Computed values

ZrB2 in P6/mmm, brittle cleavage parallel to the (10-10) crystallographic plane, AlB2-type, cleaved between atomic layers 0.91 Å apart to give B- and Zr-terminated surfaces
functional: PBEsol on rescaled r2SCAN geometries
remark: not checked against measurements; may be of another magnetic state
relaxed cleavage energy (sum over both faces, 1×1 cell): 8.43 J/m²
unrelaxed work of separation (both surfaces combined): 9.44 J/m²
σ_max of the rigid traction–separation curve (estimated at the r²SCAN peak position): 56.8 GPa

MoP in P-6m2, one B atom captured by the Mo monovacancy, 3 P and 3 Mo around the boron atom
functional: DFT (r2SCAN)
net Bader charge of boron: -0.07 e
B Bader volume: 7.7 Å³

ordered Hf0.5Zr0.5O2 in Pc, (Si_{Hf}–Si_{Hf}) defect complex, polar orthorhombic phase, Hf and Zr in alternate (001) planes, charge +1, spin 1/2, about C1 symmetry, nucleus: Si with 4 O at 1.64 to 1.67 Å, part of the defect, 2.88 Å from the atom with the most spin
functional: r2SCAN on HSE06 geometries
remark: a lower, rearranged state exists; the isotropic part lacks core polarization
isotropic hyperfine constant a(²⁹Si): 3.12 MHz
anisotropic ²⁹Si hyperfine constant b (A∥ = a + 2b): -0.35 MHz

amorphous SiO2 film on amorphous InGaZnO4, Ga atom (bonded to 4 O at 1.80 to 2.03 Å; 2.8 Å from the defect's centre; 3.5 Å into the amorphous InGaZnO4 from the interface) at an O vacancy with 2 N in place of 2 O beside it (charge +5; spin moment 1 μB; 1.4 Å into the amorphous InGaZnO4 from the interface) in a stack
functional: r2SCAN ΔSCF on HSE06 geometries
remark: atoms' shifts narrowly missed their lab check; one small model of the interface; the mean of any spin-split line; includes a wider rearrangement of the stack; an unsure alignment; atoms move off their sites; the defect has rebonded away from its first site
E_B(Ga 2p, with defect) − E_B(Ga 2p, same atom without defect): 1.38 eV

ZnO(10-10) (wurtzite), hydroxylated, with 3.0 terminal OH/nm², 3.0 bridging OH/nm² and 3.0 H2O/nm², C atom (in C2H5Zn; bonded to 2 H, C and Zn) of the adsorbed product of the step O-H* + ZnEt2 → O-ZnEt* + C2H6, at a coverage of 0.75/nm²
functional: r2SCAN ΔSCF on r2SCAN+rVV10 geometries
remark: its lab check passed, but had no case like this; the product may have lower forms
C 1s BE (vs. E_vac of the adsorbate-free surface, one-point calibration to experiment): 288.47 eV

Si, (Si_{i}–As_{Si}) defect complex, spin state with total moment 1 μB for defect charge +2 and 0 μB for defect charge +1, metastable form of the defect at charge +1
functional: HISS
remark: one charge is never the lowest (negative U); it has rearranged away from the named sites; the pair isn't bound at some charges; such barriers missed their lab check, and real ones can be far lower
non-radiative electron-capture barrier by Marcus theory, starting from charge state +2: 0.29 eV
Marcus hole-capture barrier, q = +1: 0.08 eV

galena (PbS) in Fm-3m, W_{Pb} center, at the chemical-potential limit giving the lowest formation energy, Δμ(W) = -0.07 eV, Δμ(Pb) = 0 eV (elemental references)
functional: r2SCAN+rVV10 with HSE06 band edges
remark: not checked against measurements
E_f(q = +4, E_F = E_VBM): 0.41 eV
E_f(q = +3, E_F = E_VBM): 0.78 eV
E_f(q = +2, E_F = E_VBM): 1.22 eV
ΔH_f (E_F = E_VBM + E_g/2): 1.99 eV

In2O3 (amorphous), O atom (bonded to 4 In; 3.68 Å from the defect) at interstitial H (charge -1; as a hydroxyl; nearest metals In at 2.5 Å, In at 2.6 Å, In at 2.8 Å, In at 2.9 Å and In at 3.3 Å)
functional: DFT (r2SCAN)
remark: not checked against measurements; a learned potential made the glass; it may ionize in a larger cell; metals trap two of the electrons, and in HSE06 such forms are almost never as stable as charge +1; without the cell's charged background, about 0.2 eV higher per unit of positive charge; with the core hole its sign may differ
initial-state O 1s binding energy relative to the average for oxygen in the defect-free film: 0.19 eV
O 1s binding energy shift without final-state effects, relative to the same atom in the absence of the defect: -0.15 eV